1. Ca3PdO4 (space group Cmmm): r2SCAN+rVV10 density 4.50 g/cm³, energy above competing phases 77 meV/atom, cohesive energy 5.38 eV/atom
2. Ba<sub>5</sub>H<sub>2</sub>O<sub>2</sub>I<sub>4</sub> (space group P-4): r2SCAN+rVV10 density 4.86 g/cm³, energy above competing phases 123 meV/atom, cohesive energy 4.08 eV/atom
3. PbBr2 (space group Fm-3m): r2SCAN+rVV10 density 6.23 g/cm³, cohesive energy 3.03 eV/atom [experimental value: PbBr2 (Pnma): density = 6.676 g/cm³ (273 K), cohesive energy = 167.6 kcal/mol, or 2.423 eV per atom (298 K)]
4. Pb<sub>2</sub>SnIF<sub>5</sub> (space group Cm): r2SCAN+rVV10 density 7.26 g/cm³, energy above competing phases -10 meV/atom, cohesive energy 3.99 eV/atom
5. Li<sub>2</sub>WO<sub>4</sub> (space group P-1): r2SCAN meta-GGA density 5.86 g/cm³, cohesive energy 5.59 eV/atom
6. CaPb2Bi2Sb2 (space group R-3m): r2SCAN meta-GGA density 7.66 g/cm³, energy above competing phases -3 meV/atom, cohesive energy 2.86 eV/atom, states at Fermi level 0.06 per eV per atom
7. Rb<sub>2</sub>AgBi (space group P6<sub>3</sub>/mmc): r2SCAN+rVV10 density 5.49 g/cm³, energy above competing phases 91 meV/atom, cohesive energy 2.14 eV/atom, states at Fermi level 0.03 per eV per atom
8. BaSi<sub>2</sub> (space group P6<sub>3</sub>/mmc): r2SCAN meta-GGA density 4.24 g/cm³, energy above competing phases 29 meV/atom, cohesive energy 4.22 eV/atom, states at Fermi level 0.26 per eV per atom [experimental value: BaSi2 (orthorhombic BaSi2 type, Pnma): density = 3.54 g/cm³]
9. LiTiIr<sub>2</sub> (space group Cmcm): r2SCAN meta-GGA density 13.58 g/cm³, energy above competing phases 43 meV/atom, cohesive energy 5.80 eV/atom, states at Fermi level 0.37 per eV per atom
10. Ga2O3 (space group Pmn21): r2SCAN meta-GGA density 5.65 g/cm³, cohesive energy 4.86 eV/atom [experimental value: Ga2O3 (C2/m): cohesive energy = 4.94 eV per atom (heats of formation); Ga2O3 (α, R-3c): density = 6.44 g/cm³ (X-ray density)]
11. PbGe<sub>2</sub>Se<sub>3</sub> (space group Cc): r2SCAN+rVV10 density 6.35 g/cm³, cohesive energy 3.57 eV/atom
12. Ta3N5 (space group Cmcm): r2SCAN meta-GGA density 9.95 g/cm³, energy above competing phases -114 meV/atom, cohesive energy 7.25 eV/atom [experimental value: density = 9.85 g/cm³]
13. PtHfO4 (space group Cmmm): r2SCAN meta-GGA density 10.30 g/cm³, cohesive energy 6.06 eV/atom
14. SnTaS<sub>2</sub> (space group P-6m2): r2SCAN meta-GGA density 7.19 g/cm³, energy above competing phases 4 meV/atom, cohesive energy 5.22 eV/atom, states at Fermi level 0.26 per eV per atom [experimental value: SnTaS2 (P63/mmc): density = 7.31 g/cm³ (density from cell, neutron powder diffraction)]
15. Mn<sub>3</sub>GeS<sub>4</sub> (space group Pm-3m): r2SCAN+rVV10 density 4.33 g/cm³, energy above competing phases 55 meV/atom, cohesive energy 4.20 eV/atom
16. ordered ScTe<sub>0.5</sub>Se<sub>0.5</sub> (space group P-6m2): optB86b-vdW density 5.43 g/cm³, energy above competing phases 74 meV/atom, states at Fermi level 0.69 per eV per atom
17. V<sub>2</sub>Ru (space group P-3m1): r2SCAN meta-GGA density 8.44 g/cm³, cohesive energy 5.50 eV/atom, states at Fermi level 0.52 per eV per atom
18. TeCl<sub>3</sub>F<sub>3</sub> (space group R3): r2SCAN+D4 density 2.89 g/cm³, energy above competing phases 19 meV/atom
19. SrAl<sub>2</sub>Ge<sub>2</sub> (space group P-3m1): r2SCAN meta-GGA density 4.12 g/cm³, energy above competing phases -121 meV/atom, cohesive energy 3.84 eV/atom, states at Fermi level 0.05 per eV per atom
20. cubic Ti<sub>2</sub>C: r2SCAN meta-GGA density 4.47 g/cm³, energy above competing phases 5 meV/atom, cohesive energy 6.41 eV/atom, states at Fermi level 0.38 per eV per atom
21. SnBrF (space group P4/nmm): r2SCAN meta-GGA density 5.45 g/cm³, energy above competing phases 58 meV/atom, cohesive energy 3.40 eV/atom
22. KTlCl<sub>2</sub> (space group Fm-3m): r2SCAN meta-GGA density 4.71 g/cm³, energy above competing phases 30 meV/atom, cohesive energy 3.06 eV/atom
23. Zr2NSe (space group P63/mmc): r2SCAN meta-GGA density 7.13 g/cm³, cohesive energy 6.33 eV/atom, states at Fermi level 0.383 per eV per atom
24. AcBiO<sub>2</sub>Se (space group Cm): r2SCAN meta-GGA density 8.45 g/cm³, energy above competing phases 11 meV/atom, cohesive energy 5.01 eV/atom
25. InTh<sub>2</sub>N<sub>2</sub> (space group I4/mmm): DFT (PBE) density 8.67 g/cm³, energy above competing phases -16 meV/atom, cohesive energy 6.35 eV/atom, states at Fermi level 0.32 per eV per atom
26. YRhP (space group P63/mmc): DFT (PBE) density 6.59 g/cm³, energy above competing phases 29 meV/atom, cohesive energy 5.72 eV/atom, states at Fermi level 0.64 per eV per atom
27. ThZrCo<sub>2</sub>Ge<sub>4</sub> (space group Immm): r2SCAN meta-GGA density 8.93 g/cm³, cohesive energy 5.19 eV/atom, states at Fermi level 0.423 per eV per atom
28. SrMgCdP2 (space group P3m1): r2SCAN+rVV10 density 4.08 g/cm³, energy above competing phases -7 meV/atom, cohesive energy 3.40 eV/atom
29. KBaCuO<sub>3</sub> (space group Imm2): DFT (PBE) density 4.72 g/cm³, energy above competing phases 83 meV/atom, cohesive energy 4.05 eV/atom, states at Fermi level 0.79 per eV per atom
30. RbIr2P2 (space group I4/mmm): r2SCAN meta-GGA density 8.31 g/cm³, energy above competing phases -112 meV/atom, cohesive energy 5.10 eV/atom, states at Fermi level 0.22 per eV per atom
31. Pb<sub>3</sub>As<sub>2</sub> (space group R-3m): r2SCAN+rVV10 density 8.94 g/cm³, cohesive energy 3.19 eV/atom, states at Fermi level 0.167 per eV per atom
32. Li<sub>2</sub>Bi (space group Cmcm): r2SCAN+rVV10 density 5.78 g/cm³, energy above competing phases 35 meV/atom, cohesive energy 2.45 eV/atom, states at Fermi level 0.17 per eV per atom